First-principles data

Crystal & Symmetry & System & Functional & Remark & Result \\
\hline
TaMo2ReS8 & No. 25 & -1.5% isotropic strain within the (010) plane & rev-vdW-DF2 & - & ΔE vs. the undeformed cell 7.378 meV/atom; average in-plane stress (σ$_{xx}$ + σ$_{yy}$)/2 (tensile > 0) -4.295 GPa \\
Mn$_3$NiN & Pm$\bar{3}$m & uniaxially strained by -0.75% along [001] & SevenNet-l3i5 (machine-learned potential) & - & ΔE vs. the undeformed cell 0.230 meV/atom; uniaxial stress σ (positive in tension) -0.890 GPa \\
NbVO$_5$ & Cm & shear strain of +2.25% between the [010] and [100] directions & PBE & - & ΔE vs. the undeformed cell 0.555 meV/atom; shearing stress 0.599 GPa \\
Ga$_6$P$_4$SbAs & Pm & biaxially strained by -1.2% in the (001) plane & MACE-MPA-0 (machine-learned potential) & - & ΔE vs. the undeformed cell 3.038 meV/atom; average in-plane stress (σ$_{xx}$ + σ$_{yy}$)/2 (tensile > 0) -1.819 GPa \\
delta-GaSe & P63mc & +1% uniaxial strain along [11-20] & MACE-MPA-0+D3(BJ) (machine-learned potential) & - & ΔE vs. the undeformed cell 0.603 meV/atom; uniaxial stress σ (positive in tension) 0.774 GPa \\
Mn2ZnAl & P4/mmm & +0.75% shear strain between [110] and [001] & PET-OMat-S (machine-learned potential) & - & ΔE vs. the undeformed cell 0.235 meV/atom; shearing stress 0.771 GPa \\
Nb$_2$O$_5$ & Pbam & biaxially strained by +0.75% in the (001) plane & PBE & - & ΔE vs. the undeformed cell 0.412 meV/atom; average in-plane stress (σ$_{xx}$ + σ$_{yy}$)/2 (tensile > 0) 0.497 GPa \\
rock-salt AlN & - & shear strain of +1.2% between the [001] and [110] directions & MACE-MPA-0 (machine-learned potential) & - & ΔE vs. the undeformed cell 1.089 meV/atom; shearing stress 3.518 GPa \\
cubic BaZrO$_3$ & - & biaxially strained by -1% in the (111) plane & optB88-vdW & - & ΔE vs. the undeformed cell 2.950 meV/atom; average in-plane stress (σ$_{xx}$ + σ$_{yy}$)/2 (tensile > 0) -3.141 GPa \\
GeSi$_2$N$_4$ & P2$_1$/m & uniaxially strained by +2.4% along [001] & PBE & doubtful & ΔE vs. the undeformed cell 5.636 meV/atom \\
LiH & Fm$\bar{3}$m & biaxially strained by +2% in the (001) plane & PET-OMAD-S (machine-learned potential) & - & ΔE vs. the undeformed cell 1.976 meV/atom; average in-plane stress (σ$_{xx}$ + σ$_{yy}$)/2 (tensile > 0) 2.001 GPa \\
Sc$_3$InAlN$_5$ & Cm & biaxially strained by +3.6% in the (100) plane & r²SCAN & doubtful & ΔE vs. the undeformed cell 36.14 meV/atom \\
K$_2$Si$_2$O$_5$ & I4$_1$/a & biaxially strained by +2% in the (110) plane, cell otherwise fixed & PET-OMAD-S (machine-learned potential) & - & ΔE vs. the undeformed cell 5.124 meV/atom; average in-plane stress (σ$_{xx}$ + σ$_{yy}$)/2 (tensile > 0) 2.410 GPa \\
K$_2$Zn$_6$O$_7$ & P4$_2$/mnm & biaxially strained by -2.4% in the (001) plane & MACE-MPA-0 (machine-learned potential) & - & ΔE vs. the undeformed cell 6.328 meV/atom; average in-plane stress (σ$_{xx}$ + σ$_{yy}$)/2 (tensile > 0) -3.091 GPa \\
In$_3$P$_2$Sb & P3m1 & biaxially strained by -2% in the (0001) plane & PET-OMAD-S (machine-learned potential) & - & ΔE vs. the undeformed cell 7.661 meV/atom; average in-plane stress (σ$_{xx}$ + σ$_{yy}$)/2 (tensile > 0) -2.209 GPa \\
Pt$_3$Zn$_3$Sn$_2$ & Pmm2 & uniaxially strained by +1% along [100] & MACE-MPA-0 (machine-learned potential) & - & ΔE vs. the undeformed cell 0.166 meV/atom; uniaxial stress σ (positive in tension) 0.321 GPa \\
ordered GaSe$_{0.25}$S$_{0.75}$ & - & sheet, uniaxial strain ε$_{yy}$ = +0.8%, y in-plane and ⊥ shortest lattice vector & r²SCAN+D3(BJ) & - & ΔE vs. the undeformed cell 0.355 meV/atom; σ$_{2D}$ (uniaxial, tensile positive) 0.651 N/m \\
ZnCr$_2$O$_4$ & I4$_1$/amd & biaxially strained by +2.25% in the (001) plane & PET-OMat-S (machine-learned potential) & doubtful & ΔE vs. the undeformed cell 8.339 meV/atom; average in-plane stress (σ$_{xx}$ + σ$_{yy}$)/2 (tensile > 0) 5.174 GPa \\
ZnHgSeTe & R3m & -3% biaxial strain in the (10-10) plane & Stillinger-Weber (force field) & - & ΔE vs. the undeformed cell 13.61 meV/atom; average in-plane stress (σ$_{xx}$ + σ$_{yy}$)/2 (tensile > 0) -2.716 GPa \\
CdZnSeTe & Pmm2 & biaxially strained by -2.4% in the (100) plane & r²SCAN & - & ΔE vs. the undeformed cell 9.807 meV/atom; average in-plane stress (σ$_{xx}$ + σ$_{yy}$)/2 (tensile > 0) -2.212 GPa \\
Cu$_3$Sn & Pmmn & biaxially strained by +1.6% in the (001) plane & MACE-MPA-0 (machine-learned potential) & - & ΔE vs. the undeformed cell 2.985 meV/atom; average in-plane stress (σ$_{xx}$ + σ$_{yy}$)/2 (tensile > 0) 2.033 GPa \\
ordered SnS$_{1.25}$Se$_{0.75}$ & - & sheet, both in-plane lattice constants changed by +1.2% & PBEsol & - & ΔE vs. the undeformed cell 2.652 meV/atom; mean in-plane 2D stress (positive = tensile) 0.997 N/m \\
Na$_2$SiO$_3$ & Cmc2$_1$ & biaxially strained by +2% in the (010) plane & PET-OMAD-S (machine-learned potential) & - & ΔE vs. the undeformed cell 3.560 meV/atom; average in-plane stress (σ$_{xx}$ + σ$_{yy}$)/2 (tensile > 0) 2.106 GPa \\
K$_2$NaCl$_3$ & P$\bar{3}$m1 & biaxially strained by -1.5% in the (0001) plane & MACE-MPA-0 (machine-learned potential) & - & ΔE vs. the undeformed cell 1.227 meV/atom; average in-plane stress (σ$_{xx}$ + σ$_{yy}$)/2 (tensile > 0) -0.451 GPa \\